Simulation summary

r2SCAN+rVV10 run on α-PbO2-type TiO2 with 1 Sb for Ti and 1 N for O in 8 formula units, lowest arrangement found, stress-free (remark: this method missed its lab check; these methods wrongly put other TiO2 phases below rutile; the α-PbO2-type cell's phonons weren't tested) finished: total energy referenced to the rutile polymorph = -15.2 meV per formula unit
r2SCAN+rVV10 run on a 2-atom Au cluster on monolayer MoS2, lowest flat-lying form finished: shortest Au-Au bond length in the cluster = 2.55 Å, shortest bond length to surface S = 2.50 Å, cluster net charge from Bader analysis = 0.05 e, μ_spin(cluster), Hirshfeld = 0.0 μB, energy to detach the cluster from the support with its shape held frozen (positive if bound) = 1.16 eV
r2SCAN-D4/SMD//B3LYP-D4 run on wet-etch step in which HF in water breaks the Ge-Te bond of the GeTe cluster model GeH2(OH)-TeGeH3, plus 3 explicit H2O, etchant conc. 1 M, proceeding associatively (remark: this method missed its lab check) finished: free energy of the pre-reaction complex with respect to the isolated reactants at 25 °C = 16.3 kJ/mol, ΔG_TS1 vs. isolated reactants (Ge–F bond making plus 2 H transfers, T = 25 °C) = 47.1 kJ/mol, Gibbs free energy of the intermediate (adduct) relative to the separated reactants at 25 °C = 44.7 kJ/mol, Gibbs energy of the Ge–Te cleavage transition state (TS2) at 25 °C measured from the reactants at infinite separation = 61.8 kJ/mol, free energy of the product complex with respect to the isolated reactants at 25 °C = 48.2 kJ/mol
B3LYP-D4/C-PCM run on the first transition state in the aqueous cleavage of the Si-Ge bond of SiH(GeH3)(SiH3)-GeH3 (a cluster model of SiGe) by F⁻, 3 further explicit waters, etchant at 1 mol/L, associative path; at this point: Si-F forms finished: Si(central)–Ge(leaving) bond length = 2.499 Å, absolute value of the imaginary frequency = 41 cm-1, length of the forming Si–F bond = 2.043 Å, ∠(forming bond, bond to LG) = 176 °
r²SCAN run on wurtzite GaN doped with Sc (50% of all cation sites), with the dopants filling adjacent c-planes in sequence, free of stress, Ga24Sc24N48 per cell, coherent 180° polarization switching through the hexagonal layered form finished: ferroelectric polarization Ps along c, half of the total reversal 2P_s = 114.3 μC/cm2
r2SCAN+rVV10 run on S substituting for W in free-standing monolayer 2H-WS2 (remark: an unsure charge correction; such values missed their lab check) finished: E(-1/-2) - E_VBM = 2.61 eV, E_CBM - E(-1/-2) = -0.64 eV, (-1/-2) charge transition level relative to the vacuum level = -3.34 eV
scalar-relativistic MP2 run on I + Os system (two neutral atoms in free space), zero of energy at infinitely separated atoms, lowest electronic state obtained (remark: not checked against measurements; lacks spin-orbit coupling, which matters here) finished: interatomic potential energy U(r) at r = 2 Å = 0.846 eV, interatomic potential energy U(r) at r = 2.2 Å = -1.645 eV, interatomic potential energy U(r) at r = 2.4 Å = -2.342 eV
PBE0-D3(BJ)//ωB97X-D3(BJ) run on dissociative electron attachment to gas-phase SiF(NCO) yielding Si(NCO)⁻ + F (remark: not checked against measurements) finished: thermochemical reaction threshold ΔE(0 K) = 4.76 eV
RPBE + harmonic transition-state theory on rescaled r2SCAN geometries and vibrations run on TiAl (titanium monoaluminide) in P4/mmm, No. 123, P interstitial migration, along the [001] axis of maximum diffusivity (remark: not checked against measurements; run without spin, though r2SCAN would give the crystal moments; most of the impurity would be trapped at vacancies, so a measured diffusivity would be lower) finished: common logarithm of the diffusion constant in m² s⁻¹ at 100 °C = -26.7, common logarithm of the diffusion constant in m² s⁻¹ at 400 °C = -17.2, common logarithm of the diffusion constant in m² s⁻¹ at 800 °C = -12.7, Arrhenius activation energy Ea of diffusion at 400 °C = 1.59 eV, log10 D0 (D0 in m²/s, T = 400 °C) = -5.3
transition-state theory on rev-vdW-DF2//r2SCAN+rVV10 run on amorphous Si3N4 with 4.3 NH2 and 4.3 NH per nm², reaction N-H* + MoO2Cl2 → N-MoO2Cl* + HCl at a full inhibitor layer of acetic acid (bound by AcOH + NH2* → C2H3O2* + NH3; 4.3 per nm²), less one molecule per cell,, 1.16 nm² cell, gas at 10 Pa (remark: not checked against measurements; its edge-sharing tetrahedra may be unusually reactive; one patch of a glass that a learned potential made; the slab has a lower form; with estimated vibrations) finished: log10(r_net / s⁻¹) per site at 250 °C, competing reactions neglected = -1.0, log10(r_net / s⁻¹) per site at 400 °C, competing reactions neglected = -0.9, log10(r_net / s⁻¹) per site at 550 °C, competing reactions neglected = -0.8
ωB97X-D3(BJ) run on gaseous LaCl3(OH2)⁻, doublet, anion of: aquatrichlorolanthanum finished: largest Cl–La–O bond angle = 175 °
RPBE on rescaled rev-vdW-DF2 geometries run on inward diffusion of O at the Si-terminated TaSi2(10-12) surface, 1.0 O atoms/nm², from its most stable site on the surface to that up to 2.15 Å deep (remark: not checked against measurements; a lower route may have been missed) finished: effective barrier for the overall process, ZPE not included = 3.24 eV